An interstitial boron atom (B_i) in Ni2Si (space group Pnma, No. 62) (under 1 bar each of B2H6 and H2, if no compound forms) was studied in r2SCAN (remark: not checked against measurements), where its log10 of the solubility in B atoms per host atom (100 °C) equals -23.1, its log10 of the solubility in B atoms per host atom (400 °C) equals -10.6 and its log10 of the solubility in B atoms per host atom (800 °C) equals -4.6. An interstitial boron atom (B_i) in Ta (space group P42/mnm, No. 136) (under 1 bar each of B2H6 and H2, if no compound forms) was studied in RPBE on rescaled r2SCAN geometries (remark: the same calculation in r2SCAN missed its lab check on heats of solution; beyond the dilute limit, so only a formal value), where its log10 of the solubility in B atoms per host atom (100 °C) equals 10.3, its log10 of the solubility in B atoms per host atom (400 °C) equals 7.8 and its log10 of the solubility in B atoms per host atom (800 °C) equals 6.7.